- bare amorphous InGaZnO4, surface Zn atom (bonded to 3 O, and to F of the adsorbate; 1.7 Å below the adsorbate-free surface's top heavy atom) beside reacted CF2 (split into CF (on Ga and O) and F (on Ga and Zn)), coverage 0.86 per nm²: PBEsol ΔSCF on r²SCAN+rVV10 geometries (remark: its lab check passed, but had no case like this; one small patch, and a learned potential made the glass; other products may be lower) EB(Zn 2p3/2) − EB(substrate Zn 2p3/2) 0.46 eV
- O at the coincidence interface of Cu(111) with O-terminated α-quartz SiO2(0001), on the most open Cu position, 1 solute per 0.66 nm², 4:1 surface-cell ratio, 0° in-plane rotation, SiO2 under 2.8% and 2.8% strain: r2SCAN (remark: not checked against measurements; an idealized interface, with no sites tried inside the SiO2; the solute relaxes over 1 Å off that site) E_seg vs. interstitial solute in bulk Cu (E_seg < 0: segregation favored) 0.44 eV